C14 ScFe₂ was studied in r²SCAN, where its spin moment of Sc equals 0.73 μB and its spin moment of Fe equals 2.49 μB.

ScNi2 [Fd-3m] was studied in r2SCANh, where its spin moment of Sc equals 0.17 μB and its spin moment of Ni equals 0.15 μB.

Within GGA-PBEsol, alpha-scandium is found to have a spin moment of Sc of 0.00 μB.